Simulation summary

- monoclinic ordered Zr2In0.5Ga0.5 [C2/m, #12]: DFT-HSE06 (remark: without LO-TO splitting) highest phonon wavenumber at q = 0 (without LO–TO splitting) 221 cm^-1
- triclinic AlInGa2S4Se2 [P1, #1]: DFT-HSE06 (remark: without LO-TO splitting) highest phonon wavenumber at q = 0 (without LO–TO splitting) 433 cm^-1